First-principles data

HSE06 gives a germanium-for-antimony substitution (GeSb) in BiSbTe3 [No. 10] (an ordered alloy, with the pure elements as reservoirs) (remark: an unsure finite-size correction; not checked against measurements) a formation energy with the Fermi level at midgap of 0.12 eV, a preferred defect charge q with the electron chemical potential at mid-gap of -1 e and a formation energy in the -1 charge state with the Fermi level at the valence band maximum of 0.44 eV.

HSE06 gives a defect pair of a substitutional magnesium atom and a substitutional nitrogen atom (MgC–NC) in cubic diamond (C) (charge +1, spin 1, about C3v symmetry, nucleus: N with 3 C at 1.49 Å and 1 Mg at 1.80 Å, part of the defect, 3.02 Å from the atom with the most spin) a ¹⁴N isotropic hyperfine coupling constant of -1.75 MHz, a dipolar hyperfine coupling T of ¹⁴N (A∥ = A_iso + 2T) of -0.02 MHz, a ¹⁴N nuclear quadrupole coupling constant of -6.91 MHz, an EFG asymmetry (V_xx − V_yy)/V_zz of 0.00, a net unpaired spin inside the atomic Voronoi polyhedron of 0.000 electrons and a spin-up minus spin-down s occupation in the atom's PAW sphere of -0.001 electrons.

r2SCAN predicts that a defect pair of a vacant oxygen site and hydrogen at an interstitial site (Vac_O–H_i) in rhombohedral LaAlO3 [No. 167] (charge +1) (remark: the H fills the vacancy) has an O Bader charge averaged over 2 atoms located 3.8 Å from the center of the defect of -1.57 e.

rev-vdW-DF2 gives the reaction CoCp(CO)2* → Co(CO)2* + (Cp)* on Co/Si-terminated CoSi(100) precovered with 5.1 CH3 per nm² (1.56 nm² cell) (remark: DFT didn't follow the whole path) a Co-C bond length in the transition state (breaking bond) of 3.41 angstrom, a TS imaginary mode frequency with a frozen slab (absolute value) of 50 cm-1, a net adsorbate charge at the transition state from Bader analysis of -1.01 e and a ZPVE correction to the forward barrier height of -0.12 eV.

TASK gives an O vacancy decorated with SH near the interface of amorphous HfO2 on amorphous In2O3 (0.6 Å into the amorphous In2O3 from interface 1) (remark: one site in one model; a metastable level in HSE06; the glass itself may hold the carrier; the passivant doesn't stay bonded at the defect; includes a wider rearrangement of the stack; its depth differs with its charge; the same calculation in HSE06 missed its lab check) a Fermi level above the amorphous In2O3 VBM at which charge states +5 and +4 have equal formation energy of 1.41 eV.

HSE06 on r2SCAN geometries gives an In atom (bonded to 5 O; 3.40 Å from the defect) at interstitial H (charge -1; as a hydroxyl; nearest metals Ga at 2.3 Å, Zn at 2.6 Å, In at 2.7 Å, Ga at 2.8 Å and In at 2.8 Å) in amorphous 3:1:2 indium-gallium-zinc oxide (remark: such values missed their lab check, which had only other elements; a learned potential made the glass; it may ionize in a larger cell; metals trap two of the electrons, and in HSE06 such forms are almost never as stable as charge +1) a ¹¹⁵In NQCC (C_Q) of 246 MHz.

PBEsol predicts that transport of a substitutional Ru atom with an accompanying vacancy on the Rh sublattice along the Σ3 (112)[1-10] symmetric tilt grain boundary of CsCl-prototype RhAl (remark: not checked against measurements) has a migration barrier along [1-10] of 3.44 eV, a migration barrier along [11-1] of 4.14 eV, a migration barrier along the easiest direction, referenced to bulk of -0.68 eV and a migration barrier in the easiest direction minus the bulk's, plus the segregation energy of -0.71 eV.

r2SCAN+rVV10//rev-vdW-DF2 gives the reaction Ru(EtCp)(dmpd)* → Ru(EtCp)* + dmpd* on Ru(10-15) precovered with 11.8 H per nm² (1.69 nm² cell, dmpd: 2,4-dimethylpentadienyl) (remark: the same calculation in rev-vdW-DF2 missed its lab check on clean surfaces' barriers; the clean surface was searched harder than the layer) a transition-state destabilization relative to the clean surface, both energies referenced to the gas (positive = less stable) of 1.60 eV.

LDA on rescaled PBEsol geometries predicts that the alternating A- and B-type close-packed steps on the (0001) surface of Ti [No. 194] (unreconstructed, one layer high) (remark: not checked against measurements; fitted to a few narrow terraces) has a step interaction parameter A (E_int/L = A/w² for step length L and terrace width w) of 411 meV Å.

r2SCAN gives an O atom (bonded to 1 In and 3 Zn; 3.68 Å from the defect) at an O vacancy with one H 2.1 Å away (charge -1; as H on metal; the missing O was bonded to 2 Ga and 1 Zn; the metals nearest to the vacant site are Ga at 1.4 Å, Ga at 1.4 Å, Zn at 2.1 Å, In at 3.1 Å and Zn at 3.1 Å) in amorphous 1:1:2 indium-gallium-zinc oxide (remark: such values missed their lab check; a learned potential made the glass; metals trap two of the electrons, and in HSE06 such forms are almost never as stable as charge +1) a nuclear quadrupole coupling constant C_Q of ¹⁷O of -3.17 MHz and an electric-field-gradient (EFG) asymmetry η of 0.02.

HSE06 ΔSCF on r2SCAN+rVV10 geometries predicts that a Hf atom (bonded to 4 N, and to 2 O of the surface) of intact adsorbed Hf(NMe2)4 on clean m-HfO2(001) (coverage 0.95 per nm²) (remark: its lab check passed, but had no case like this; the surface is metastable, as it has a lower form; partly dissociated, with a bond stretched by over 18%; includes a rearrangement of the slab; its calibration, in a metal, may not carry over; less sure for a transition metal in a compound) has a BE(Hf 4f7/2) relative to E_vac of the surface prior to adsorption (single-line experimental calibration) of 21.02 eV.

r2SCAN predicts that a defect pair of a phosphorus-for-germanium substitution and oxygen at an interstitial site (P_Ge–O_i) in zinc blende Si0.5Ge0.5 [No. 216] (an ordered alloy, charge +1, Cs symmetry) has an O-Si bond distance at the defect in the 64-site cell with one k-point of 1.599 angstrom, a ⟨d(P–Si)⟩ (defect P, 4 neighbors, 64-site cell, 1 k-point) of 2.339 angstrom and a net μ_spin of 0 Bohr magnetons.

r2SCAN predicts that P interstitial in a-Ru72B28 (relaxed from the largest voids, mean over sites) (remark: a learned potential made the glass) has a net atomic charge of P at its resting site from Bader analysis of -0.17 e, a P Bader volume at the local minimum of 11.6 Å³, a magnetic moment of P at rest (not at a saddle point) of 0 Bohr magnetons and a nearest-neighbor distance of P in the relaxed structure of 2.23 angstrom.

r2SCAN+rVV10 with HSE06 band edges gives a cobalt-for-magnesium substitution (CoMg) in ordered Mg0.75Cd0.25Te [No. 215] (an ordered alloy, with the pure elements as reservoirs) (remark: not checked against measurements) a formation energy with the Fermi level at midgap of 2.33 eV and a preferred defect charge q with the electron chemical potential at mid-gap of 0.00 e.

HSE06 on r2SCAN geometries gives a Ga atom (bonded to 4 O at 1.83 to 1.90 Å) (the lower in coupling of 2 such) in amorphous Ga-Zn-O with Ga:Zn = 5:1 (defect-free, quenched sample 3) (remark: such values missed their lab check; a learned potential made the glass) a ⁷¹Ga QCC (C_Q) of 13.0 MHz.

r2SCAN ΔSCF on r2SCAN+rVV10 geometries predicts that a C atom (bonded to 3 H and N; one of 3 alike) of intact adsorbed NMe3 on bare, unpassivated NiSi(010) (space group No. 62, Pnma setting, b shortest) (coverage 0.89 per nm²) (remark: not checked against measurements; the thin slab distorts; the surface is metastable, as it has a lower form) has a core-level C 1s binding-energy shift (relative to C bonded to 3 H and N in gaseous NMe3, after adding the adsorbate-free surface's work function) of -0.25 eV, an initial-state part of the C 1s shift (relative to C bonded to 3 H and N in gaseous NMe3, after adding the adsorbate-free surface's work function) of 1.97 eV and a final-state (screening) part of the C 1s shift (relative to C bonded to 3 H and N in gaseous NMe3, after adding the adsorbate-free surface's work function) of -2.22 eV.

RPBE ΔSCF on r2SCAN+rVV10 geometries gives a Br atom (bonded to Ti, and to 3 Mo of the surface; one of 2 alike) of intact adsorbed TiBr4 on uncovered (110) face of molybdenum (coverage 0.89 per nm²) (remark: not checked against measurements; partly dissociated, with a bond stretched by over 18%; at best metastable, as a reacted form is lower) a Br 3d5/2 binding energy shift relative to Br bonded to Ti in gas-phase TiBr4 (work function of the adsorbate-free surface added) of -1.55 eV.

HSE06 gives a Si vacancy near the Al2O3/4H-SiC(0001) interface (5.9 Å into the 4H-SiC from interface 1, the Si face, (0001), of 4H-SiC against Al2O3, at a site bonded to 4 C) (remark: one site in one model; this method missed its lab check) a Fermi level above the amorphous Al2O3 VBM at which charge states -2 and -3 have equal formation energy of 4.18 eV and an E_CBM(a-Al2O3) − ε(-2/-3) of 1.25 eV.

HSE06 (relaxed in HSE06) predicts that interstitial N2 in a-InGaZnO with In:Ga:Zn = 2:2:1 (at a site beside a void where it rests at charge 0 as an N2 molecule, with N bonded to no metal, and N bonded to no metal, Fermi level at the conduction band minimum, against N2 gas) (remark: a learned potential made the glass; not checked against measurements; without dispersion; one site in one model; includes a lasting rearrangement of the glass) has a charged-state formation energy (q = 0) of 1.24 eV.

ωB97X-V predicts that the product complex formed when Mo(N(CH3)2)4 is silylated by Si2H6 in the gas phase to Mo(N(CH3)2)3(SiH3) and SiH3N(CH3)2 (singlet) has a Mo–N distance (bond broken in the reaction) of 2.31 angstrom, a Mo–N Mayer BO (bond cleaved in the reaction) of 0.35, a scissile Si–Si bond distance of 5.03 angstrom, a Mayer index for the Si–Si bond that undergoes scission of 0.00, a distance between the Mo and Si atoms that become bonded in the reaction of 2.53 angstrom and a MBO of the Mo–Si bond that forms in the reaction of 0.98.

ωB97M-V/SMD//B3LYP-D4 predicts that the cleavage of the Ge–O bond by aqueous F⁻ in the Ge(OH)3-OGe(OH)3 cluster model of GeO2 (6 further explicit waters, etchant at 1 mol/L, associative path) (remark: this method missed its lab check) has an electronic energy of the reactant complex relative to the isolated reactants of -88.4 kJ mol⁻¹, an electronic energy of the first saddle point (Ge–F bond formation) measured from the separated reactants of -72.3 kJ mol⁻¹, a ΔE_elec of the intermediate (adduct) vs. separated reactants of -104.0 kJ mol⁻¹, an electronic energy ΔE of the second TS (rupture of the Ge–O bond) measured from the separated reactants of -42.0 kJ mol⁻¹ and a ΔE_el(separated reactants → product complex) of -78.1 kJ mol⁻¹.

HSE06 predicts that an O vacancy decorated with NH near the interface of amorphous HfO2 on amorphous Al2O3 (0.1 Å into the amorphous Al2O3 from interface 1) (remark: one site in one model; the passivant doesn't stay bonded at the defect) has a net spin magnetic moment in charge state +4 of 0.00 Bohr magnetons.

HSE06 at r2SCAN's lattice predicts that a defect pair of a boron-for-aluminum substitution and a zirconium-for-aluminum substitution (BAl–ZrAl) in 2H-AlN (charge +1, C1 symmetry, local vibrational mode: the 3rd highest of 3 found about its light atoms, mostly of atoms other than the defect's B, in a phonon gap) (remark: its lab check passed, but had no case like this; the structure may be metastable in r2SCAN; the defect has a further local mode, which wasn't calculated) has a harmonic frequency of 593 cm-1.

r2SCAN on HSE06 geometries gives a defect pair of a silicon-on-carbon antisite and fluorine at an interstitial site (Si_C–F_i) in 4H-SiC [No. 186] (4H polytype, charge 0, spin 1/2, on the hexagonal site of C, about Cs symmetry, nucleus: Si with 3 C at 1.84 to 1.86 Å and 1 Si at 2.24 Å, 2.24 Å from the atom with the most spin) (remark: this charge is never the stable one; the isotropic part lacks core polarization) an isotropic hyperfine interaction with the ²⁹Si nucleus of -111 MHz and a b(²⁹Si) (A∥ = a + 2b) of -35.3 MHz.

LAK ΔSCF on r2SCAN geometries predicts that an O atom (neighbours Ga at 1.82 Å (which has 4 O), Zn at 1.93 Å (4 O), Zn at 1.96 Å (3 O); 2.5 Å from the defect) at an O vacancy (charge 0; the missing O was bonded to 1 Ga and 3 Zn; nearest metals Zn at 1.5 Å, Zn at 1.6 Å, Zn at 1.6 Å, Ga at 2.6 Å and Zn at 3.2 Å) in amorphous Ga-Zn oxide (Ga:Zn = 1:5) (remark: not checked against measurements; a learned potential made the glass) has an O 1s BE shift vs. mean O BE of the defect-free film of -0.73 eV.

DD-RSH-CAM predicts that a vanadium-for-gallium substitution in ordered Ga0.5Al0.5Sb [No. 115] (an ordered alloy) (remark: spin-orbit coupling matters here, and is left out; less sure for a partly filled d or f shell; this method missed its lab check) has a (−/0) charge transition level above the VBM of 0.50 eV and a (−/0) charge transition level below the CBM of 0.66 eV.

r2SCAN ΔSCF predicts that a Ga atom (with a share of the trapped electrons; neighbours O at 1.89, 1.92 and 1.92 Å; H at 2.13 Å; nearest metal Ga at 2.39 Å; 1.44 Å from the defect) at an O vacancy holding one H (charge -1; as H on metal; the missing O was bonded to 1 In and 2 Ga; nearest metals Ga at 1.4 Å, Ga at 1.6 Å, In at 2.4 Å, Ga at 2.9 Å and Ga at 3.4 Å) in amorphous In-Ga-O with In:Ga = 1:5 (remark: not checked against measurements; a learned potential made the glass; metals trap two of the electrons, and in HSE06 such forms are almost never as stable as charge +1; without the cell's charged background, about 0.2 eV higher per unit of positive charge) has a Ga 2p BE shift vs. mean Ga BE of the defect-free film of -0.60 eV.

rev-vdW-DF2 gives the band of the rock of NH2 bonded to N (mixed with the bend of NH bonded to Mo and N; one mode per cell) at the reacting site after the step O-MoCl4* + N2H4 → O-MoCl3(NHNH2)* + HCl (earlier: MoCl5 binds at O-H and loses Cl as HCl) on low-cristobalite SiO2(101) (single-silanol coverage: 4.9 nm⁻²) (1.6 nm² cell) (remark: such values missed their lab check in r2SCAN+rVV10; the product may have lower forms) a harmonic vibrational frequency of 1187 cm-1.

HSE06 on r2SCAN geometries predicts that an O atom (bonded to 1 In, 1 Ga and 1 Zn; 3.68 Å from the defect) at an O vacancy holding two H (charge 0; as two H on metals; the missing O was bonded to 2 Ga and 1 Zn; nearest metals Ga at 1.7 Å, Zn at 2.6 Å, Ga at 2.6 Å, Ga at 3.1 Å and Ga at 3.1 Å) in amorphous In-Ga-Zn oxide (In:Ga:Zn = 1:2:1) (remark: such values missed their lab check; a learned potential made the glass; includes a lasting rearrangement of the glass) has a nuclear quadrupole coupling constant C_Q of ¹⁷O of 6.47 MHz.

r2SCAN+rVV10 gives an S atom (bonded to H and C, and to 2 Ta of the surface) of intact adsorbed EtSH on uncovered (110) face of tantalum (coverage 0.81 per nm²) (remark: at best metastable, as a reacted form is lower) a sulfur–hydrogen bond length of 1.36 angstrom, a sulfur–carbon bond length of 1.85 angstrom, a d(S–Ta_surf) of 2.50 angstrom and a vertical distance above the highest heavy atom of the adsorbate-free surface of 2.1 angstrom.

PW6B95-D3(BJ)//ωB97X-D3(BJ) predicts that the gas-phase protolysis MoH2(EtCp)2 + HCOOH → MoH(EtCp)2(HCOO) + H2 (remark: the same calculation in ωB97M-V missed its lab check on activation energies) has an enthalpy barrier at 298 K with respect to the free reactants on the singlet potential energy surface of 122.1 kJ mol⁻¹.

PBEsol on HSE06+D3(BJ) geometries gives an O vacancy (charge 0; 5.2 Å into the amorphous HfO2 from the interface; nearest its centre are Hf at 2.0 Å, Hf at 2.1 Å and Hf at 2.2 Å) in a stack of HfO2 (amorphous) on WS2 (monolayer) (remark: atoms' shifts narrowly missed their lab check; one small model of the interface) a defect-induced ΔE_B(O 1s) (initial state, one atom 2.6 Å from the defect center, lower of 2 distinct values there) of 0.09 eV, a defect-induced chemical shift of the oxygen 1s binding energy (initial state, one atom, higher-valued of 2 environments at 2.6 Å from the defect centre) of 0.15 eV, a change in initial-state O 1s binding energy caused by the defect at one atom 2.7 Å from its centre of 0.06 eV, a change in initial-state O 1s binding energy caused by the defect at one atom 2.8 Å from its centre of 0.07 eV, a change in initial-state O 1s binding energy caused by the defect at one atom 3.2 Å from its centre of 0.01 eV and a change in initial-state O 1s binding energy caused by the defect at one atom 3.3 Å from its centre of -0.08 eV.